Formula	Space group	Theory	Density of states within about 0.4 eV of the Fermi level [states/eV per atom]	Energy of mixing from Cr3Ge and Mo3Ge in the Pm-3n structure [meV/atom]
CrMo5Ge2	No. 115	GGA-PBEsol	0.563	30.27